DFT results

GdCo4Ni in Cmmm
functional: PBEsol
DOS within ~0.4 eV of E_F: 1.364 states/eV per atom
spin polarization around the Fermi energy: -59.97 %
maximum atom-resolved spin moment: 6.785 μ_B
enthalpy of mixing ΔH_mix from the P6/mmm end members GdNi₅ and GdCo₅: 4.674 meV/atom

SnGe3 in P3m1, neutral Sn vacancy (next to 1 Ge and 3 Sn), 36-atom cell
functional: LDA
DOS within ~0.4 eV of E_F: 0.219 states/eV per atom

rock salt niobium carbide in Fm3̄m, cubic
functional: PBE
DOS within ~0.4 eV of E_F: 0.366 states/eV per atom

As1 Nb2 P5 Ta3 V1 in Cm, monoclinic
functional: PBEsol
DOS within ~0.4 eV of E_F: 0.261 states/eV per atom
enthalpy of mixing ΔH_mix from the Cm end members Ta₃Nb₃AsP₅ and Ta₃V₃AsP₅: 1.212 meV/atom

B27 titanium monosilicide, nickel incorporated on the titanium sublattice (NiTi), site fraction 1/16
functional: PBE
DOS within ~0.4 eV of E_F: 0.505 states/eV per atom

lanthanum molybdenum sulfide in R3̄, rhombohedral, neutral lanthanum interstitial (Laᵢ), 30-atom supercell
functional: PBE
remark: doubtful: the average over energy may be far from the value at the Fermi level itself, and can even change the other way
DOS within ~0.4 eV of E_F: 0.159 states/eV per atom

Hf2 N5 Nb1 Ti2 in R3m, rhombohedral, neutral vacant titanium site (VTi) (site 2 of 2), 40-atom supercell
functional: r2SCAN
DOS within ~0.4 eV of E_F: 0.344 states/eV per atom

Ir7 Sc4 Si6 in Im3̄m, cubic, neutral helium interstitial (Heᵢ), 34-atom supercell
functional: LDA
DOS within ~0.4 eV of E_F: 0.412 states/eV per atom

Ag4Li3Zn in Im-3m
functional: PBEsol
DOS within ~0.4 eV of E_F: 0.292 states/eV per atom

Mo3 N4 W1 in P6̄m2, hexagonal
functional: rev-vdW-DF2
DOS within ~0.4 eV of E_F: 0.426 states/eV per atom

AsTe in P63/mmc
functional: LDA
DOS within ~0.4 eV of E_F: 0.524 states/eV per atom

Hf1 N5 Zr4 in C2/m, monoclinic
functional: r2SCAN
DOS within ~0.4 eV of E_F: 0.327 states/eV per atom

As1 Nb1 Si1 in P4/nmm, tetragonal, lead incorporated on the arsenic sublattice (PbAs), site fraction 1/8
functional: r2SCAN
DOS within ~0.4 eV of E_F: 0.236 states/eV per atom

Ga2 In2 K1 in I4/mmm, tetragonal
functional: r2SCAN
DOS within ~0.4 eV of E_F: 0.280 states/eV per atom

dihafnium sulfide in Cmcm, orthorhombic, chlorine incorporated on the sulfur sublattice (ClS), doped at 1 in 8, biaxially strained by -0.75% in the (112̄0) plane
functional: PBE
DOS within ~0.4 eV of E_F: 0.476 states/eV per atom

Nb6AlSb in Pm-3, Pb substituting for Al, 12.5% Pb
functional: PBEsol
remark: doubtful
DOS within ~0.4 eV of E_F: 0.982 states/eV per atom

N3 Nb1 Ta2 in Imm2, orthorhombic
functional: PBEsol
DOS within ~0.4 eV of E_F: 0.118 states/eV per atom

Hf4CN3 in Cmmm
functional: PBE
DOS within ~0.4 eV of E_F: 0.271 states/eV per atom

Li1 Mg14 Zr1 in Amm2, orthorhombic
functional: PBEsol
DOS within ~0.4 eV of E_F: 0.488 states/eV per atom

C2 Si1 Ta1 in P3m1, trigonal, aluminum incorporated on the silicon sublattice (AlSi) (site 1 of 2), site fraction 1/8
functional: r2SCAN
DOS within ~0.4 eV of E_F: 0.180 states/eV per atom

rhombohedral antimony
functional: PBEsol
remark: doubtful
DOS within ~0.4 eV of E_F: 0.223 states/eV per atom

Bi2 Cs1 K1 O6 in Fm3̄m, cubic
functional: revPBE
DOS within ~0.4 eV of E_F: 0.513 states/eV per atom

Co1 Ga5 Y1 in P4/mmm, tetragonal
functional: PBEsol
DOS within ~0.4 eV of E_F: 0.347 states/eV per atom

Al1 Cu1 Pt2 in P4/mmm, tetragonal
functional: PBE
DOS within ~0.4 eV of E_F: 0.219 states/eV per atom